First-principles data

MnFeN2 (I-42d) by DFT (r2SCAN) => formation energy -0.33 eV per atom
Li2CoF5 (C2/c) by r²SCAN+U => formation energy -2.68 eV per atom